Computed values

We ran HSE06 hybrid DFT on PtS in P42/mmc (-2.4% biaxial strain in the (110) plane, other dimensions held) and found that its mean nearest-neighbor separation is 2.278 Å, its shortest Pt–neighbor distance in the first coordination shell is 2.278 Å and its maximum first-shell Pt–neighbour separation r_max is 2.278 Å.

When GaZnCuTi in Pmmm, no. 47 (on the lattice of TiAuZnGa) is calculated with r2SCAN meta-GGA, the mean nearest-neighbor separation is 2.759 Å and the avg. NN distance at the Cu site (12 neighbors) is 2.808 Å.

We ran r2SCAN meta-GGA on GaScCO in R-3m, no. 166 (on the lattice of ScAlCO) and found that its mean nearest-neighbor separation is 2.024 Å and its avg. NN distance at the Ga site (4 neighbors) is 1.992 Å.

When BiMn3I3 in Pm, no. 6 (on the lattice of Zn3BiI3) is calculated with DFT (PBEsol), the mean nearest-neighbor separation is 2.702 Å and the avg. NN distance at the Mn site (4 neighbors) is 2.730 Å.